Simulation summary

Calculations on interstitial S in TiAlN2 in I41/amd (most stable site, S takes a site of N and pushes that atom out, S next to 3 Al and 3 Ti and 2 N, host N displaced off the lattice sites) with r2SCAN meta-GGA yield a ħω_min of the three S normal modes (frozen host) of 49 meV, a second-lowest of the three local vibrational mode energies of S (host atoms fixed) of 52 meV and a highest vibrational mode energy ħω of S (host atoms fixed) of 58 meV.